{"formula": "gas-phase silyl group transfer between SiBr4 and SiHCl3 producing SiBr3SiCl3 and HBr", "xc": "r²SCAN-D4//ωB97X-D3(BJ)", "remark": "not checked against measurements", "reaction enthalpy at 298 K [kJ/mol]": 73.6}
{"formula": "(Ca, Zr)-codoped w-AlN with Ca on 16.7% and Zr on 16.7% of cation sites", "case": "(0001) thin film, in-plane biaxial strain +1%, one Al32Ca8Zr8N48 quasirandom supercell, homogeneous ferroelectric switching along the path through the planar h-BN-like configuration", "xc": "PBEsol", "remark": "the same calculation in r2SCAN+rVV10 missed its lab check; real films switch at far lower fields", "intrinsic coercive field from the path's steepest slope (forward) [MV/cm]": 20.5, "intrinsic coercive field from the path's steepest slope (backward) [MV/cm]": 20.7}
{"formula": "a shorted capacitor of wurtzite AlN (0001) between Pt(111) electrodes", "case": "8 cation planes thick, fcc Pt strained to fit the film, single domain, with 1/3 O added for each outermost cation at its top interface, polarized toward the top interface, at the interface that the polarization points toward", "xc": "r²SCAN+rVV10", "remark": "not checked against measurements; an electrode reconstructed; an interface reacted", "areal density of contacts from the film's N to the electrode's Pt [per nm²]": 12.0, "shortest length of contacts from the film's N to the electrode's Pt [Å]": 1.95, "mean length of contacts from the film's N to the electrode's Pt [Å]": 1.99, "areal density of contacts from the film's Al to the electrode's Pt [per nm²]": 20.0, "shortest length of contacts from the film's Al to the electrode's Pt [Å]": 2.43, "mean length of contacts from the film's Al to the electrode's Pt [Å]": 2.65}
{"formula": "Ruddlesden-Popper Ca4Hf3O10", "case": "(001) film at 0% biaxial strain, space group P21/c, the ideal Ruddlesden-Popper cell's axes a ≤ b, single domain at 0 K and fixed strain", "xc": "LDA", "remark": "not checked against measurements; the Ruddlesden-Popper cell can't hold tilts that may lower it", "mean static permittivity": 23.4, "static permittivity normal to the film": 23.6, "static permittivity along a": 23.3, "static permittivity along b": 23.3, "static permittivity along c": 23.5}
{"formula": "Ge(111) surface with each topmost Ge atom bonded to one H atom", "case": "etch step (*Ge)GeH2F + HF(g) + H2O(g) → *GeH + GeH2F2(g) + H2O(g) (HF breaking the last Ge-Ge back bond, with H2O as the proton's relay), periodic slab with a lateral area of 1.25 nm²", "xc": "HSE06-D3(BJ)//r²SCAN+rVV10 with a ωB97M-V cluster correction", "remark": "r2SCAN+rVV10 missed its lab check on barriers; a higher saddle may lie on the way; the saddle covers only part of the step", "activation barrier (from the adsorbed state) [eV]": 1.57, "transition-state energy (relative to the separated reactants) [eV]": 0.70, "reverse barrier (from the adsorbed products) [eV]": 1.26}
{"formula": "(10-10) face of AlN, otherwise bare", "case": "reaction B(C2H5)3(g) + NH2* → NH(B(C2H5)2)* + C2H6(g) (exchange with a surface group; the two bonds swap partners) at a surface Al atom, an adjacent nitrogen terminated by hydrogen, lateral cell area 1.23 nm²", "xc": "r²SCAN+rVV10", "change in the cell's outward dipole (at the transition state, from the surface before the step) [e Å]": 0.11, "change in the cell's outward dipole (after the step, with any gaseous product gone, from the surface before the step) [e Å]": 0.07}
{"formula": "CoSi2", "sg": "Fm-3m", "case": "free-standing 1.13 nm thick (110) film, 6 atomic layers, with 5 H atoms/nm² adsorbed in an ordered layer on the top face, 300 K, current along [1-10]", "xc": "RPBE on rescaled r²SCAN geometries", "remark": "not checked against measurements", "ballistic conductance per width (Fermi level shifted by -0.2 eV) [G₀/nm]": 8.02, "ballistic conductance per width (Fermi level shifted by -0.1 eV) [G₀/nm]": 8.96, "ballistic conductance per width (Fermi level shifted by +0.1 eV) [G₀/nm]": 9.58, "ballistic conductance per width (Fermi level shifted by +0.2 eV) [G₀/nm]": 8.50}
{"formula": "polar orthorhombic (Pca21) HfO2 with Ba on 6.25% of the cation sites and compensating vacancies on 3.12% of the O sites", "case": "(001) thin film under -2% biaxial strain, one quasirandom Hf30Ba2O62 supercell", "xc": "PBEsol", "remark": "not checked against measurements", "calculated band gap (counting any defect levels) [eV]": 3.84}
{"formula": "boron nitride", "sg": "F-43m, No. 216", "case": "(C_B–O_N) defect complex, charge 0, C3v symmetry, atom: the defect's C, with 3 N as neighbours", "xc": "RPBE at r²SCAN's lattice", "single-atom (Einstein) wavenumber (stiffest axis, with all other atoms held, 96-site cell, one k-point) [cm-1]": 1041}
{"formula": "amorphous HfSiO4", "case": "reaction Si-O + CH3OH → Si-OCH3 + H-O of one molecule with one Si-O bond, at one 1.66 Å bond picked as typical, with the attacked Si bonded to 4 O, and the leaving O to 1 Si and 2 Hf at angles of 100° and 101° to the bond", "xc": "r²SCAN+rVV10", "remark": "not checked against measurements; a learned potential made the glass; other bonds change too; the search is unsure in glasses with a metal", "energy of the molecule beside the bond before it reacts (relative to the free gas and the empty glass) [eV]": -0.50}
{"formula": "polar orthorhombic (Pca21) ZrO2 with Y on 6.25% of the cation sites and H on 3.12% of the anion sites", "case": "0 GPa, Zr30Y2O62H2 quasirandom supercell, single configuration", "xc": "r2SCAN", "mean static permittivity (at fixed strain)": 25.5, "static permittivity along the long axis a (at fixed strain)": 21.3, "static permittivity along b (at fixed strain)": 27.0, "static permittivity along the polar axis c (at fixed strain)": 28.1}
{"formula": "unsupported 6-cation-layer slab model of the rutile (P42/mnm) TiO2 (110) surface", "case": "2×1 surface cell, unpassivated surfaces, 2 In_Ti and 1 V_O per 38 Å² supercell, dopants in the first (outermost) cation layer", "xc": "r²SCAN+rVV10", "remark": "not checked against measurements; the k-mesh can miss a band edge", "ionisation energy (face near the dopants) [eV]": 7.18, "ionisation energy (far face) [eV]": 7.65, "electron affinity (face near the dopants) [eV]": 4.81, "electron affinity (far face) [eV]": 5.28, "calculated band gap (counting any surface states) [eV]": 2.37}
{"formula": "baddeleyite (zirconia)", "case": "Pd_Zr center, charge +2, spin 1, about C1 symmetry, nucleus: O with 3 Zr at 2.06 to 2.14 Å, 4.75 Å from the atom with the most spin", "xc": "r²SCAN on HSE06 geometries", "remark": "a lower, rearranged state exists; the sign means little, as η is near 1", "quadrupole coupling eQVzz/h of ¹⁷O [MHz]": -0.82}
{"formula": "Zn(CH2)(CH3)···OH complex in the exit channel of the gas-phase abstraction reaction between Zn(CH3)2 and atomic oxygen", "case": "triplet spin state", "xc": "ωB97X-D3(BJ)", "remark": "a structure keeps a stray imaginary mode", "entropy at 298 K and 1 bar relative to the separated reactants [J/(mol K)]": -78.5, "Zn-O distance (additional bond between the two reactants) [Å]": 1.80, "Zn-O Mayer bond order (additional bond between the two reactants)": 0.95, "total Hirshfeld charge on the first reactant's atoms [e]": 0.47, "net spin population on the first reactant's atoms": 1.98}
{"formula": "zinc oxide", "case": "Sb_Zn center, total magnetic moment 0 μB for q = +3 and 1 μB for q = +2, metastable configuration at q = +3", "xc": "DD-r²SCAN", "remark": "one charge is never the lowest (negative U); from an extrapolated curve; such barriers missed their lab check, and real ones can be far lower", "classical capture barrier from the configuration-coordinate curves (electron capture at charge +3) [eV]": 0.24, "Marcus capture barrier (electron capture at charge +3) [eV]": 0.10, "Marcus capture barrier (hole capture at charge +2) [eV]": 0.12}
{"formula": "Mg/Ge co-doped rocksalt GaN with 8.33% Mg and 8.33% Ge on the cation sites", "case": "0 GPa, Ga40Mg4Ge4N48 quasirandom supercell, single configuration", "xc": "r²SCAN+rVV10", "mean Bader charge of Ga [e]": 1.75, "mean Bader charge of Ge [e]": 2.12, "mean Bader charge of Mg [e]": 1.73, "mean Bader charge of N [e]": -1.78}
{"formula": "arsenic-doped CdTe (F-43m) with a dopant concentration of 2.3×10²⁰ atoms/cm³ (1.56% of the tellurium replaced)", "case": "periodic doping, neutral charge state, lattice vectors held at pristine r2SCAN+rVV10 values, SOC off", "xc": "TASK on r²SCAN geometries", "remark": "not checked against measurements", "band velocity relative to the undoped band's (corrected for the array's band folding, at the Fermi surface)": 0.92, "spectral weight kept by the unfolded band (at the Fermi surface) [%]": 83, "share of the band on As (at the Fermi surface) [%]": 6.4, "share of the band on the replaced atom before doping (at the Fermi surface) [%]": 1.3}
{"formula": "amorphous In-Ga oxide (In:Ga = 2:1)", "case": "Ga atom (bonded to 4 O; 3.24 Å from the defect) at interstitial H (charge +1; as a hydroxyl; nearest metals In at 2.3 Å, In at 2.6 Å, In at 2.7 Å, In at 2.7 Å and Ga at 3.0 Å)", "xc": "r2SCAN", "remark": "such values missed their lab check; a learned potential made the glass; the sign means little, as η is near 1", "quadrupole coupling C_Q of ⁷¹Ga [MHz]": 14.9, "field-gradient asymmetry η": 0.91}
{"formula": "reaction Ir(CH2CHCHCH2)(Cp)* → Ir(cyclo[CCHCHCHCH])(CH2CHCHCH2)* + H* on Ir(111) precovered with 5.6 NH per nm²", "case": "simulation cell of 1.61 nm² in the surface plane", "xc": "harmonic transition-state theory on optB88-vdW//rev-vdW-DF2", "remark": "the same calculation in rev-vdW-DF2 missed its lab check on clean surfaces' barriers; the layer has a lower arrangement that the search missed; counts from the reactant's rearranged layer; the top may be too high, as its layer is in a higher form than the reactant's; the search may have missed a lower arrangement of the layer; any barrier to entering the layer is left out; may be too fast, as any rise to the separated fragments isn't counted", "log10 of the reaction probability per collision from the gas (300 °C, if the layer doesn't block it)": -1.9}
{"formula": "monoclinic hafnium oxide", "sg": "P21/c, No. 14", "case": "(Ta_Hf–H_i) defect complex, charge -1, spin 1/2, about C1 symmetry, nucleus: O with 3 Hf at 2.08 to 2.24 Å, 1 H at 2.16 Å and 1 Ta at 2.17 Å, 2.17 Å from the atom with the most spin", "xc": "r²SCAN on HSE06 geometries", "quadrupole coupling eQVzz/h of ¹⁷O [MHz]": -1.40, "net spin on the atom (in its Voronoi cell) [electrons]": 0.032}
{"formula": "[Cu(H2PO4)2(H2O)3](aq) + e⁻ ⇌ [Cu(H2PO4)2(H2O)]⁻(aq) + 2 H2O", "case": "ligand, in any protonation state: phosphate", "xc": "ωB97M-V/SMD//B3LYP-D4 with 12 explicit outer waters", "remark": "the method's mean absolute error on like measurements is 0.19 V", "standard reduction potential vs SHE [V]": -0.12}
{"formula": "α-cristobalite SiO2(101) with 4.9 single silanols per nm²", "case": "band of the antisymmetric C-H stretch of CH3 bonded to Hf (2 modes per cell) at the reacting site after the step O-H* + Hf(MeCp)2Me(OMe) → O-Hf(MeCp)Me(OMe)* + MeCpH, 1.6 nm² cell", "xc": "rev-vdW-DF2", "remark": "such values missed their lab check in r2SCAN+rVV10; the product may have lower forms", "harmonic wavenumber (intensity-weighted mean) [cm-1]": 2985}
{"formula": "the reaction O2* → 2 O* on Rh(211) precovered with 1.7 (MeCp) per nm²", "case": "1.78 nm² cell", "xc": "rev-vdW-DF2", "remark": "not checked against measurements; the layer rearranges into a lower form than its reference; it may split as it lands; the layer has a lower arrangement that the search missed", "reaction energy (each species adsorbed separately) [eV]": -2.33}
{"formula": "amorphous SiO2 with one OH group to six Si (modelled as Si36O75H6)", "case": "reaction Si-OH + HBr → Si-Br + H2O of one molecule with one Si-OH bond, at one 1.61 Å bond picked as typical, with the attacked Si bonded to 4 O, and the leaving O to 1 H and 1 Si at an angle of 121° to the bond", "xc": "PBE0-D3(BJ) on r²SCAN+rVV10 geometries", "remark": "the glass is a bond-switching model", "calculated gap of the cell at Γ (before the molecule comes) [eV]": 8.32, "calculated gap of the cell at Γ (with the molecule beside it, before it reacts) [eV]": 7.41, "calculated gap of the cell at Γ (in the product) [eV]": 7.27}